Calculations on the elementary step CH₃CH(CH₃)NCHCHNC(CH₂)CH₃* → CH₃CH(CH₃)NCHCHNC(CH)CH₃* + H* at the Al/Ni-terminated (110) surface of NiAl with harmonic transition-state theory on optB88-vdW//rev-vdW-DF2 (remark: the same calculation in rev-vdW-DF2 missed its lab check on barriers) yield a log10 of the forward rate coefficient in s⁻¹ at 200 °C of 8.1, a log10 of the forward rate coefficient in s⁻¹ at 300 °C of 9.0, a log10 of the forward rate coefficient in s⁻¹ at 400 °C of 9.6, a log10 of the reverse rate constant in s⁻¹ at 300 °C, per site at unit coverages of 8.2 and a log10 of the reactive sticking coefficient at 300 °C of 0.0.
Calculations on pseudomorphic Os on Pt(100) (2 monolayers) with r²SCAN+rVV10 (remark: the program warned about an electronic state) yield a work function Φ of 5.34 eV, a nearest-neighbour distance between first-layer atoms and substrate Pt atoms of 2.79 Å, a net atomic charge from Bader analysis, per first-layer atom of 0.26 e, an abs(μ_spin) per atom (Hirshfeld, top layer) of 0.01 Bohr magnetons and a d-band center (ε_d) of the topmost layer relative to E_F of -1.63 eV.
With rev-vdW-DF2, we obtain for the elementary step CH₂NCH₂* → CH₂NCH* + H* at the Al/Co-terminated (110) surface of CoAl (remark: this method missed its lab check) an activation energy from the adsorbed reactant of 0.52 eV.
Calculations on a Mo atom (in F5Mo; bonded to 5 F, and to Co of the surface) of the adsorbed product of the step MoF6 → MoF5* + F* on clean Co(0001) (surface concentration Γ = 1.19 nm⁻²) with RPBE ΔSCF on r²SCAN+rVV10 geometries (remark: its lab check passed, but had no case like this; its calibration, in a metal, may not carry over; the product may have lower forms; about the mean of a spin-split line; less sure for a transition metal in a compound) yield a Mo 3d5/2 BE (vs. E_F, one-point calibration to experiment) of 229.38 eV.